When AuGe₆Ni₃ (R3̄m, rhombohedral) is calculated with r²SCAN, the DOS at EF is 0.32 per eV per atom.
We ran r²SCAN on GaRuSc (P6̄2m, hexagonal) and found that its DOS at EF is 0.66 per eV per atom.
When Al₄Au₃CuY₂ (P4̄m2, tetragonal) is calculated with r²SCAN, the DOS at EF is 0.41 per eV per atom.
When PtSn₅ (I4/mcm, tetragonal) is calculated with r²SCAN, the DOS at EF is 0.51 per eV per atom.
We ran r²SCAN on InPt₃Si₄Y₂ (P4̄m2, tetragonal) and found that its DOS at EF is 0.26 per eV per atom.
We ran r²SCAN on Bi₂CaO₈Te (Cmmm, orthorhombic) and found that its DOS at EF is 0.13 per eV per atom.
We ran r²SCAN on Mg3TiCo2 (Fd-3m) and found that its DOS at EF is 0.51 per eV per atom.
We ran r2SCAN+rVV10 on IrNi₃Te₈ (C2/m, monoclinic) and found that its DOS at EF is 0.41 per eV per atom.
We ran r²SCAN on Ni₁₅Sn₄Ti (P4/mmm, tetragonal) and found that its DOS at EF is 0.47 per eV per atom.
When GeRh₅Ti₆ (Immm, orthorhombic) is calculated with r²SCAN, the DOS at EF is 0.74 per eV per atom.
When ordered Hf₁.₅Ti₁.₅In (Pmmm, orthorhombic) is calculated with r²SCAN, the DOS at EF is 0.70 per eV per atom.
We ran r²SCAN on AgO₈Pd₄ (R3̄m, rhombohedral) and found that its DOS at EF is 0.18 per eV per atom.
We ran r²SCAN on C₃Cr₂Dy₂ (C2/m, monoclinic) and found that its DOS at EF is 0.41 per eV per atom.
We ran r2SCAN+rVV10 on As₂InK₂Sr (Pmc2₁, orthorhombic) and found that its DOS at EF is 0.21 per eV per atom.
We ran r²SCAN on NiRhAl2 (P4/mmm) and found that its DOS at EF is 0.51 per eV per atom.
When MoNi₉Sn₂ (P4/mmm, tetragonal) is calculated with r²SCAN, the DOS at EF is 0.79 per eV per atom.
We ran r²SCAN on ordered Ba₀.₇₅Ca₀.₂₅Pd₂ (R3m, rhombohedral) and found that its DOS at EF is 0.31 per eV per atom.
We ran r²SCAN on CuFe₆Pd₁₂ (R3̄, rhombohedral) and found that its DOS at EF is 0.61 per eV per atom.
We ran r²SCAN on Ag₇F₂S₂ (C2/m, monoclinic) and found that its DOS at EF is 0.088 per eV per atom.
When MnSe₄U (P2/m, monoclinic) is calculated with r2SCAN+rVV10, the DOS at EF is 0.29 per eV per atom.
We ran r²SCAN on Hf₄Ru₃Zn (Pmmm, orthorhombic) and found that its DOS at EF is 0.22 per eV per atom.
When B₂InRh₅Zr₂ (P4/mbm, tetragonal) is calculated with r²SCAN, the DOS at EF is 0.41 per eV per atom.
We ran r²SCAN on AcCd₅ (P6/mmm, hexagonal) and found that its DOS at EF is 0.36 per eV per atom.
When Ni₁₂Sb₃Zn (P4/mmm, tetragonal) is calculated with r²SCAN, the DOS at EF is 0.63 per eV per atom.
We ran r²SCAN on Lu₃Ni₆Si₂ (Im3̄m, cubic) and found that its DOS at EF is 0.27 per eV per atom.
We ran r²SCAN on Cu₂Ga₄Mg (C2/m, monoclinic) and found that its DOS at EF is 0.29 per eV per atom.
We ran r²SCAN on BiCuS₄Sn (Imma, orthorhombic) and found that its DOS at EF is 0.032 per eV per atom.
We ran r2SCAN+rVV10 on AgTe₂ (Pnnm, orthorhombic) and found that its DOS at EF is 0.47 per eV per atom.
We ran r²SCAN on ThCd2 (P6/mmm) and found that its DOS at EF is 0.74 per eV per atom.
We ran r²SCAN on AgCs₃F₉Na₂ (P3̄m1, trigonal) and found that its DOS at EF is 0.59 per eV per atom.
We ran r²SCAN on HfMo₂ (P6₃/mmc, hexagonal) and found that its DOS at EF is 0.55 per eV per atom.
We ran r2SCAN+rVV10 on CLa₂ (R3̄m, rhombohedral) and found that its DOS at EF is 0.60 per eV per atom.